Simulation summary

triply charged cation [Au(C3H4N2)2(H2O)2]³⁺ in water, square planar, singlet, ligand bound by 2 ring N, protonated at ring N ×2; ligand, in any protonation state: imidazole / B3LYP-D4/C-PCM with no outer waters / Au–N(ring) bond length: 1.978 Å / Au–OH₂ distance: 2.056 Å